Computed values

Within r²SCAN, the point defect Clᵢ in zinc-blende boron nitride (charge +1) (remark: rough, as a distortion around the defect is nearly unstable) is found to have an on-site IFC of Cl (softest axis) of 19.6 eV/Å², an on-site IFC of Cl (intermediate axis) of 30.4 eV/Å² and an on-site force constant of Cl along the stiffest direction of 79.6 eV/Å².